Computed values

## a regular Si-Si bond near the interface of SiO2 on Si(001), 1.6 Å into the Si from interface 2, at a site bonded to 1 O + 3 Si
HSE06 hybrid DFT results
remark: one site in one model; shallow levels aren't counted
equilibrium charge state for any Fermi level position in the Si gap: 0.00 e